Calculated properties

The point defect V_Ba^× in BaMg2AgGa (I4mm) (25-atom supercell, elemental reference states) was studied in MS-B86bl (remark: doubtful: it includes the strain energy of another functional's geometry), where its ΔEf equals 2.74 eV.
Within DFT-PBEsol, the point defect V_Si^× (next to 2 Ge, 3 Si and 5 W) in W3MoGe2Si6 (Pm) (24-atom supercell, elemental reference states) is found to have a ΔEf of 2.70 eV.
The point defect V_Pd^× (next to 8 Pd and 4 Zn) in Pd8Zn2As (Immm) (33-atom supercell, elemental reference states) was studied in DFT-r2SCAN, where its ΔEf equals 0.72 eV.
Within BEEF-vdW, a neutral In vacancy in InGaP2 (R-3m) (32-atom cell, from the pure elements) is found to have a ΔEf of 1.95 eV.
The point defect V_Al^× in Hf2NbAl (P4/mmm) (32-atom supercell, elemental reference states) was studied in PET-MAD-S 1.6 (machine-learned potential), where its ΔEf equals 3.29 eV.
Within DFT-r2SCAN, the point defect P_Al^× (site 1 of 5) in ordered AlP0.75As0.25 (Amm2) (32-atom supercell, elemental reference states) is found to have a ΔEf of 3.47 eV.
Within DFT-r2SCAN, the point defect Ni_As^× (4-fold site) in Y2Ni4GeAs3 (P-4m2) (30-atom supercell, elemental reference states) is found to have a ΔEf of 0.50 eV.
Within r2SCAN+D3(BJ), the point defect V_La^× in LaF2I (R-3m) (32-atom supercell, elemental reference states) is found to have a ΔEf of 11.14 eV.
Within PBEsol+D3(BJ)-ATM, a neutral H vacancy (site 1 of 3) in NpH3 (P-3m1) (48-atom cell, H-rich) (remark: doubtful: it includes the strain energy of another functional's geometry) is found to have a ΔEf of 0.03 eV.
Within optPBE-vdW, the point defect V_Zn^× (site 2 of 3) in Zn6S5Te (C2) (36-atom supercell, elemental reference states) (remark: doubtful: it includes the strain energy of another functional's geometry) is found to have a ΔEf of 3.44 eV.
The point defect Al_Cu^× in TaCu2Al (P4/mmm) (32-atom supercell, elemental reference states) was studied in r2SCAN+SOC (remark: doubtful: it includes the strain energy of another functional's geometry), where its ΔEf equals -0.03 eV.
The point defect V_W^× (site 1 of 3) in TaW3Mo3N7 (Cm) (42-atom supercell, elemental reference states) was studied in DFT-PBEsol, where its ΔEf equals -1.28 eV.
The point defect Sb_i^× in In3AsSb2 (Cm) (24-atom supercell, elemental reference states) was studied in DFT-PBEsol (remark: doubtful), where its ΔEf equals 1.31 eV.
The point defect V_Ca^× in Ca2Au4AgAl3 (P-4m2) (30-atom supercell, elemental reference states) was studied in DFT-HSE06 (remark: doubtful: it includes the strain energy of another functional's geometry), where its ΔEf equals 3.12 eV.
Within GAM, the point defect H_i^× in Cu2HgI4 (P-42m) (28-atom supercell, elemental reference states) (remark: doubtful: it includes the strain energy of another functional's geometry) is found to have a ΔEf of 1.50 eV.
Within DFT-HSE06, the point defect V_P^× (site 1 of 3) in ordered GaP0.625Sb0.375 (R3) (32-atom supercell, elemental reference states) (remark: doubtful: it includes the strain energy of another functional's geometry) is found to have a ΔEf of 1.73 eV.
The point defect V_Te^× (6-fold site) in Pd2Te3 (R-3m) (35-atom simulation cell, Pd-rich chemical potentials) was studied in PET-OMAD-S (machine-learned potential), where its ΔEf equals 1.38 eV.
Within DFT-PBEsol, the point defect In_Mg^× (site 4 of 4) in Sr2Mg5In3 (P-4m2) (30-atom supercell, elemental reference states) is found to have a ΔEf of -0.74 eV.
A neutral Cu interstitial in Al5PAs2Sb2 (R3m) (40-atom cell, from the pure elements) was studied in SevenNet-0 (machine-learned potential), where its ΔEf equals 0.59 eV.
Within SevenNet-l3i5 (machine-learned potential), a neutral Sb vacancy in GeSb2Te4 (R-3m) (28-atom cell, from the pure elements) is found to have a ΔEf of 0.38 eV.
Within r2SCAN+SOC, the point defect La_Ga^× (site 1 of 3) in La2Cu3Ga4Al (P-4m2) (30-atom supercell, elemental reference states) (remark: doubtful) is found to have a ΔEf of 1.94 eV.
Within DFT-PBEsol, the point defect Pt_Ru^× (6-fold site) in La8Ru3Pt2 (P-1) (26-atom supercell, elemental reference states) is found to have a ΔEf of -1.71 eV.
The point defect V_Ga^× (site 2 of 2) in InGa2B2Sb5 (Cm) (30-atom supercell, elemental reference states) was studied in DFT-HSE06 (remark: doubtful: it includes the strain energy of another functional's geometry), where its ΔEf equals 1.65 eV.
Within DFT-HSE06, the point defect B_i^× in Zr4IrGa (I422) (24-atom supercell, elemental reference states) (remark: doubtful: it includes the strain energy of another functional's geometry) is found to have a ΔEf of 0.12 eV.